First-principles data

Q: What does r2SCAN on r2SCAN+rVV10 geometries give for the reaction Si-CH3 + H2S → Si-SH + CH4 of one molecule with one Si-CH3 bond in organosilicate glass (SiCOH) with two methyl groups to three Si (modelled as Si27C18O45H54) (at one 1.84 Å bond picked as typical, with the attacked Si bonded to 3 O and 1 C, and the leaving C to 3 H and 1 Si at angles of 111°, 111° and 111° to the bond) (remark: not checked against measurements; the glass is a bond-switching model)?
A: The encounter complex energy relative to the infinitely separated molecule and glass is 0.16 eV.

Q: What does r2SCAN on r2SCAN+rVV10 geometries give for the reaction P-O + H2O → P-OH + H-O of one molecule with one P-O bond in P-doped silica glass (PSG, atomic P/Si = 1/8, Si32P4O74 supercell) (for cleavage of one typical 1.54 Å bond between the P under attack (bound to 4 O) and the departing O (bound to 1 P and 1 Si, bond angle 157°)) (remark: not checked against measurements; the glass is a bond-switching model; other bonds change too)?
A: The encounter complex energy relative to the infinitely separated molecule and glass is 0.44 eV.

Task: estimate the PBE0-D3(BJ) on r2SCAN+rVV10 geometries result for the reaction Si-O + NH3 → Si-NH2 + H-O of one molecule with one Si-O bond in amorphous Si40O40N18C10H14 cell representing SiOCN with 11 at.% H (single typical site: bond length 1.64 Å, Si under attack with 4 O neighbors, departing O with 2 Si neighbors and a bond angle of 114°) (remark: not checked against measurements; the glass is a bond-switching model).
Answer: encounter complex energy relative to the infinitely separated molecule and glass -0.37 eV

Task: estimate the rev-vdW-DF2 on r2SCAN+rVV10 geometries result for the reaction Si-O + HCl → Si-Cl + H-O of one molecule with one Si-O bond in organosilicate glass (SiCOH) with one methyl group to each Si (modelled as Si22C22O33H66) (at one 1.63 Å bond picked as typical, with the attacked Si bonded to 3 O and 1 C, and the leaving O to 2 Si at an angle of 133° to the bond) (remark: not checked against measurements; the glass is a bond-switching model).
Answer: encounter complex energy relative to the infinitely separated molecule and glass -0.01 eV